Simulation summary

Compound; Case; Method; Remark; Magnetic moment of the Ru solute [μB]
Σ5 (210)[001] symmetric tilt GB in CsCl-type RuAl with Ru on Al sites; 0.84 at/nm² of solute; DFT-PBEsol; the functionals differ on the solute's moment; 0.00